LAK on r2SCAN geometries run on amorphous InGaZnO4 (cooled at 3 K/ps), Zn atom (bonded to 4 O; to 5 O without the defect; 3.33 Å from the defect) at interstitial H (charge +1; as a hydroxyl; nearest metals Ga at 2.3 Å, Ga at 2.7 Å, In at 2.8 Å, Zn at 2.9 Å and In at 3.0 Å) (remark: such values missed their lab check; a learned potential made the glass; includes a lasting rearrangement of the glass) finished: zinc-67 quadrupolar coupling C_Q = 24.1 MHz